Simulation summary

Formula, Case, Functional, Remark, "log10 of the equilibrium fractional coverage of the molecular (non-dissociated) precursor state at 250 °C, ignoring its reactions"
"TiN (100), bare", "bis(ethylcyclopentadienyl)ruthenium adsorbed on a full inhibitor layer of pivalic acid (bound by tBuCOOH → C5H9O2* + ½ H2; 3.9 per nm²), less one molecule per cell,, at a gas pressure of 10 Pa, in a 1.78 nm² simulation cell", transition-state theory on optB88-vdW//r2SCAN+rVV10, not checked against measurements; its electronic state is in doubt; with estimated vibrations, -7.8
bare tungsten(110), "(cyclopentadienyl)tris(dimethylamido)hafnium adsorbed on a full inhibitor layer of trichloro(propyl)silane (bound by Si(nPr)Cl3 → SiC3H7* + 3 Cl*; 1.3 per nm²), at a gas pressure of 10 Pa, in a 1.48 nm² simulation cell", transition-state theory on r2SCAN+rVV10, "not checked against measurements; the inhibitors move aside, over an unknown barrier; with estimated vibrations", -9.4
Ru(0001) surface with a full monolayer of hydrogen adsorbed at fcc sites, "HfCl4 adsorbed, at a gas pressure of 10 Pa, in a 1.01 nm² simulation cell", transition-state theory on rev-vdW-DF2//r2SCAN+rVV10, not checked against measurements; another reaction may be faster, -9.2
amorphous SiO2 with 4.1 OH per 100 Å² of surface, "H2 adsorbed on a full inhibitor layer of butylphosphonic acid (bound by BuPO3H2 + OH* → PC4H10O3* + H2O; 3.4 per nm²), at a gas pressure of 10 Pa, in a 1.45 nm² simulation cell", transition-state theory on ωB97M-V//r2SCAN+rVV10, r2SCAN+rVV10 missed its lab check on layers' densities and losses; one patch of a glass that a learned potential made; the slab has a lower form, -7.5
bare copper(111), "tricarbonyl(trimethylenemethane)ruthenium adsorbed on a full inhibitor layer of trichloro(propyl)silane (bound by Si(nPr)Cl3 → SiC3H7Cl2* + Cl*; 2.0 per nm²), less one molecule per cell,, at a gas pressure of 10 Pa, in a 1.48 nm² simulation cell", transition-state theory on optB88-vdW//r2SCAN+rVV10, not checked against measurements; with estimated vibrations, -6.9
"Al2O3 (amorphous, 7.2 surface F per nm²)", "aniline adsorbed, at a gas pressure of 10 Pa, in a 1.11 nm² simulation cell", transition-state theory on r2SCAN+rVV10, not checked against measurements; includes a rearrangement of the surface; one patch of a glass that a learned potential made; the slab has a lower form, 0.0
a-Si3N4 with 4.3 NH2/nm² and 4.3 NH/nm², "bis(ethylbenzene)molybdenum adsorbed, at a gas pressure of 10 Pa, in a 1.16 nm² simulation cell", transition-state theory on rev-vdW-DF2//r2SCAN+rVV10, not checked against measurements; a structure isn't fully relaxed; crowded by its periodic images; one patch of a glass that a learned potential made; the slab has a lower form, -6.3
amorphous HfO2 with 6.7 OH per 100 Å² of surface, "bis(cyclopentadienyl)dimethylhafnium adsorbed on a full inhibitor layer of (dimethylamino)trimethylsilane (bound by SiMe3(NMe2) + H* → SiC3H9* + C2H7N; 2.5 per nm²), less one molecule per cell,, at a gas pressure of 10 Pa, in a 1.19 nm² simulation cell", transition-state theory on HSE06-D3(BJ)//r2SCAN+rVV10, not checked against measurements; one patch of a glass that a learned potential made; with estimated vibrations, -2.5
bare molybdenum(110), "GaCl3 adsorbed on a full inhibitor layer of aniline (bound by aniline → C6H6N* + ½ H2; 2.6 per nm²), at a gas pressure of 10 Pa, in a 1.54 nm² simulation cell", transition-state theory on rev-vdW-DF2//r2SCAN+rVV10, not checked against measurements; with estimated vibrations, -1.1
"amorphous WO3, OH coverage 4.1 nm⁻² (native WOx model)", "MoCl5 adsorbed, at a gas pressure of 10 Pa, in a 1.46 nm² simulation cell", transition-state theory on HSE06-D3(BJ)//r2SCAN+rVV10, not checked against measurements; one patch of a glass that a learned potential made, -1.0
m-ZrO2(-111) hydroxylated with 4.5 bridging OH nm⁻², "bis(ethylcyclopentadienyl)ruthenium adsorbed on a full inhibitor layer of bis(dimethylamino)dimethylsilane (bound by SiMe2(NMe2)2 + H* → SiC4H12N* + C2H7N; 2.3 per nm²), less one molecule per cell,, at a gas pressure of 10 Pa, in a 1.33 nm² simulation cell", transition-state theory on rev-vdW-DF2//r2SCAN+rVV10, not checked against measurements; with estimated vibrations, -5.6